First-principles data

With vdW-DF, we obtain for La2Cu2GeSn [P-6m2, No. 187] (remark: doubtful: it includes the strain energy of another functional's geometry) an E_f of -0.56 eV atom⁻¹.

With DFT-r2SCAN, we obtain for RbLiZnF6 [P312, No. 149] an E_f of -2.15 eV atom⁻¹.

Calculations on D022 VNi3 with DFT-HSE06 yield an E_f of -0.12 eV atom⁻¹.

With MACE-MPA-0 (machine-learned potential), we obtain for Pr2Ti2O5S2 [I4/mmm, No. 139] an E_f of -2.99 eV atom⁻¹.

Calculations on BaAu2Si [Pmmn, No. 59] with DFT-HSE06 yield an E_f of -0.43 eV atom⁻¹.

With r2SCAN+D3(BJ)-ATM, we obtain for Ag4Br3I [I-42m] (remark: doubtful: it includes the strain energy of another functional's geometry) an E_f of -0.51 eV atom⁻¹.

With DFT (LDA), we obtain for ZnAlPSe [R3m, No. 160] an E_f of -0.63 eV atom⁻¹.

With DFT-r2SCAN, we obtain for Ba2LiAgP2 [C2/m, No. 12] an E_f of -1.00 eV atom⁻¹.